- AgAuCuSn in P21/m, (010) surface, 9.0 Å film: PBEsol surface energy per unit area 0.90 J m⁻²
- FeAsO₄ in P1̄, neutral interstitial lithium, 36-site supercell, all Δμ = 0 relative to the elemental phases: r2SCAN+rVV10 (remark: doubtful: it includes the strain energy of another functional's geometry) E_f -2.80 eV